Calculated properties

Crystal; Theory; ΔE vs. initial structure [eV]
Si: the Si(001) surface with 3 N and 2 H added, structure 66cdfc; DFT-r2SCAN; -2.86